crystal & theory & remark & result \\
\hline
the reaction AlCl2F* → AlCl2* + F* on Al/Ni-terminated NiAl(110) & RPBE//rev-vdW-DF2 & - & activation barrier from the adsorbed reactant 0.64 eV; energy of the transition state relative to the gas-phase reactant -0.31 eV \\
reaction Mo((CH3)3CN)2(C2H5)Cl* → Mo((CH3)3CN)2(C2H4)Cl* + H* on Mo(110) & RPBE//rev-vdW-DF2 & a bond is so stretched that an adsorbate may be little more than its pieces & activation barrier from the adsorbed reactant 0.79 eV \\
surface decomposition of MoOI₂* to MoI₂* + O* on the Si termination of Mo₃Si(110) & rev-vdW-DF2 & this method missed its lab check; the saddle has no imaginary mode on a rigid slab & activation barrier from the adsorbed reactant 0.87 eV \\
dissociation of adsorbed Ir(CH₂CHCH₂)(CO)₃ into adsorbed Ir(CH₂CCH₂)(CO)₃ and H on Ir(211) & RPBE//rev-vdW-DF2 & it probably has a faster way to split & activation barrier from the adsorbed reactant 0.05 eV; energy of the transition state relative to the gas-phase reactant -1.67 eV \\